First-principles data

Na2MnP2O7 (P-1), Cd substituting for Na (5-fold site), 1 in 8 by r2SCAN meta-GGA => substitution energy 3.68 eV
Lu₃TlC (Pm3̄m, cubic), Sr_{Lu} defect, sublattice concentration 1/24 by DFT (PBEsol) => substitution energy 1.93 eV
NbGe₂ (niobium digermanide) (P3₂12, trigonal), Mg_{Ge} defect, sublattice concentration 1/18 by r2SCAN meta-GGA => substitution energy 0.37 eV
CoOsF6 (R-3), Zn substituting for Co, 1 in 4 by DFT (PBEsol) (remark: doubtful: two programs disagree under PBEsol) => substitution energy -1.80 eV
Ti₂Sn₃SSe₉ (P1, triclinic), P_{Se} defect (site 6 of 9), sublattice concentration 1/18 by N12 (remark: doubtful: it includes the strain energy of another functional's geometry) => substitution energy 1.64 eV
Ti₃Sn (Pm3̄m, cubic), Ga_{Ti} defect, sublattice concentration 1/24 by optB88-vdW (remark: doubtful: it includes the strain energy of another functional's geometry) => substitution energy -0.27 eV
ZrMo2ReS8 (Pmm2), Bi substituting for Mo (site 2 of 2), 1 in 4 by rVV10 => substitution energy 3.83 eV
NbS (niobium monosulfide) (P3̄m1, trigonal), Sn_{Nb} defect, sublattice concentration 1/18 by r2SCAN meta-GGA => substitution energy 3.23 eV
TaW3S2Se6 (P3m1), As substituting for S (site 2 of 2), 1 in 6 by rev-vdW-DF2 => substitution energy 2.00 eV
monoclinic Ga2S3 (Cc), Ta substituting for Ga (site 2 of 2), 1 in 12 by WC (remark: doubtful: it includes the strain energy of another functional's geometry) => substitution energy 1.56 eV
WAl5 (P6322), Pb substituting for Al (site 1 of 3), 1 in 40 by DFT (PBEsol) => substitution energy 2.42 eV
WCo (P6₃/mmc, hexagonal), Al_{Co} defect, sublattice concentration 1/18 by SOGGA => substitution energy -0.05 eV